DFT-PBEsol predicts that Fe<sub>2</sub>Ni<sub>2</sub>In (R-3m) (remark: without LO-TO splitting) has a maximum zone-center phonon frequency (no LO-TO splitting) of 245 cm^-1.
optB88-vdW predicts that Li<sub>2</sub>Ga<sub>2</sub>S<sub>3</sub>Se (C2) has an atomic volume of 21.1 Å³ per atom.
DFT-PBEsol predicts that Sc<sub>2</sub>InGaN<sub>4</sub> (Amm2) (under uniaxial strain of -1.2% in the [100] direction) has an atomic volume of 13.7 Å³ per atom.
M06-SX gives SrLaFe<sub>2</sub>O<sub>6</sub> (Fm-3m) a net spin moment of 0.90 μ_B/atom.
DFT (r2SCAN) predicts that Ru<sub>2</sub>IrNi<sub>2</sub>Al<sub>5</sub> (P4mm) (+3% [100] uniaxial strain, lateral dimensions fixed) has an electrical resistivity at 300 K of 13.0 μΩ·cm.
hybrid DFT (HSE06) gives Zn4Te3O (P-43m) (remark: without LO-TO splitting) a maximum zone-center phonon frequency (no LO-TO splitting) of 335 cm^-1.
HISS gives AlB2-type ScB<sub>2</sub> a density of states N(E) averaged over approximately E<sub>F</sub> ± 0.4 eV of 0.205 states/eV per atom.
hybrid DFT (HSE06) predicts that GaAlPN (P3m1) has a computed E<sub>gap</sub> of 0.00 eV.